Simulation summary

DFT (PBE) predicts that HfZrO4 (space group P4/mmm) (at 4 GPa) has a relative volume variation of -1.573 %. DFT (PBEsol) predicts that BaSrZr2S6 (space group P-6m2) (at 0.5 gigapascals) has a relative volume variation of -1.017 %. DFT (PBE) gives Si6CGe5 (space group P3m1) (at 4 gigapascals) a relative volume variation of -4.371 %. DFT (PBEsol) predicts that Zr2Ni (space group I4/mcm) (at 1.5 GPa) has a relative volume variation of -1.129 %.